{"compound": "Be2Mg3N2O2", "space_group": "R-3m", "method": "HSE", "high-frequency dielectric constant": 3.61, "lowest optical phonon frequency at Γ [1/cm]": 197, "highest phonon frequency at Γ with the non-analytical term correction [1/cm]": 997}
{"compound": "Mg2O8Ti3", "space_group": "P-1", "method": "PBE0", "high-frequency dielectric constant": 4.28, "lowest optical phonon frequency at Γ [1/cm]": 126, "highest phonon frequency at Γ with the non-analytical term correction [1/cm]": 835}
{"compound": "CdLa2O9Ti2Zn", "space_group": "P21/c", "method": "HSE", "high-frequency dielectric constant": 4.90, "lowest optical phonon frequency at Γ [1/cm]": 49, "highest phonon frequency at Γ with the non-analytical term correction [1/cm]": 761}
{"compound": "LaS3Sb", "space_group": "P21/c", "method": "r²SCANh", "high-frequency dielectric constant": 7.60, "lowest optical phonon frequency at Γ [1/cm]": 51, "highest phonon frequency at Γ with the non-analytical term correction [1/cm]": 371}
{"compound": "S3SbSc", "space_group": "Pnma", "method": "r²SCANh", "high-frequency dielectric constant": 7.04, "lowest optical phonon frequency at Γ [1/cm]": 35, "highest phonon frequency at Γ with the non-analytical term correction [1/cm]": 379}
{"compound": "TiV2O7", "space_group": "R-3", "method": "r²SCAN+U", "high-frequency dielectric constant": 4.84}
{"compound": "ordered Zr0.875Ti0.125NbO3N", "space_group": "P1", "method": "HSE", "high-frequency dielectric constant": 6.56, "lowest optical phonon frequency at Γ [1/cm]": 82, "highest phonon frequency at Γ with the non-analytical term correction [1/cm]": 856}
{"compound": "O3SnTi", "space_group": "R3m", "method": "r²SCANh", "high-frequency dielectric constant": 6.34, "lowest optical phonon frequency at Γ [1/cm]": 121, "highest phonon frequency at Γ with the non-analytical term correction [1/cm]": 734}
{"compound": "GeHf3O12Ti2", "space_group": "I41/a", "method": "r²SCAN", "high-frequency dielectric constant": 5.03, "lowest optical phonon frequency at Γ [1/cm]": 41, "highest phonon frequency at Γ with the non-analytical term correction [1/cm]": 830}
{"compound": "Ca3HgO12Ti4", "space_group": "P42212", "method": "r²SCANh", "high-frequency dielectric constant": 5.36, "lowest optical phonon frequency at Γ [1/cm]": 63, "highest phonon frequency at Γ with the non-analytical term correction [1/cm]": 843}
{"compound": "LaAgO2", "space_group": "R-3m", "method": "r²SCANh", "high-frequency dielectric constant": 4.23, "lowest optical phonon frequency at Γ [1/cm]": 85, "highest phonon frequency at Γ with the non-analytical term correction [1/cm]": 622}
{"compound": "B4 magnesium oxide", "method": "r²SCAN", "high-frequency dielectric constant": 2.82, "lowest optical phonon frequency at Γ [1/cm]": 198, "highest phonon frequency at Γ with the non-analytical term correction [1/cm]": 732, "mean infrared-active phonon frequency [1/cm]": 490, "measured": "MgO (phase not stated): electronic permittivity = 2.95 (square of refractive index, labelled sodium D line)"}
{"compound": "M-yttrium tantalate", "method": "r²SCAN", "high-frequency dielectric constant": 4.29, "lowest optical phonon frequency at Γ [1/cm]": 115, "highest phonon frequency at Γ with the non-analytical term correction [1/cm]": 834, "lowest polar transverse optical phonon frequency ω_TO [1/cm]": 159, "static birefringence Δn(0)": 1.77}
{"compound": "GaLiO6Ti2", "space_group": "Cm", "method": "GGA-PBEsol", "high-frequency dielectric constant": 5.00, "lowest optical phonon frequency at Γ [1/cm]": 106, "highest phonon frequency at Γ with the non-analytical term correction [1/cm]": 784, "static birefringence Δn(0)": 3.72, "lowest polar transverse optical phonon frequency ω_TO [1/cm]": 106}
{"compound": "ordered K0.5Li0.5LuO2", "space_group": "R3m", "method": "HSE", "high-frequency dielectric constant": 3.24, "lowest optical phonon frequency at Γ [1/cm]": 36, "highest phonon frequency at Γ with the non-analytical term correction [1/cm]": 753}
{"compound": "As6CaSi4Zn2", "space_group": "P3", "method": "r²SCAN", "high-frequency dielectric constant": 11.41, "lowest optical phonon frequency at Γ [1/cm]": 20, "highest phonon frequency at Γ with the non-analytical term correction [1/cm]": 513, "mean infrared-active phonon frequency [1/cm]": 29}
{"compound": "Bi3NaS5", "space_group": "P-1", "method": "HSEsol", "high-frequency dielectric constant": 9.52, "lowest optical phonon frequency at Γ [1/cm]": 20, "highest phonon frequency at Γ with the non-analytical term correction [1/cm]": 284}
{"compound": "LaO4", "space_group": "Pmn21", "method": "HSE06, on the structure from r²SCAN+rVV10", "high-frequency dielectric constant": 3.51}
{"compound": "W3Mo2Te6S4", "space_group": "P1", "method": "r²SCAN", "high-frequency dielectric constant": 12.07, "min. optical phonon freq. [1/cm]": 78, "highest phonon frequency at Γ with the non-analytical term correction [1/cm]": 397, "largest principal refractive index": 3.93, "average Born effective charge of Mo [e]": -2.18}
{"compound": "CaFe3O12Ti4", "space_group": "Im-3", "method": "HSE06, on the structure from r²SCAN+U", "high-frequency dielectric constant": 5.78}
{"compound": "O18Rh11V", "space_group": "P3", "method": "HSE06, on the structure from r²SCAN+U", "high-frequency dielectric constant": 8.52}
{"compound": "NdSbSe", "space_group": "Pnma", "method": "r²SCAN", "high-frequency dielectric constant": 14.22}
{"compound": "gallium vanadate", "space_group": "Pc", "method": "r²SCAN", "high-frequency dielectric constant": 2.83, "lowest optical phonon frequency at Γ [1/cm]": 60, "highest phonon frequency at Γ with the non-analytical term correction [1/cm]": 1025, "mean infrared-active phonon frequency [1/cm]": 189}
{"compound": "AuP3Si2", "space_group": "Cmc21", "method": "HSEsol", "high-frequency dielectric constant": 12.91, "lowest optical phonon frequency at Γ [1/cm]": 54, "highest phonon frequency at Γ with the non-analytical term correction [1/cm]": 562}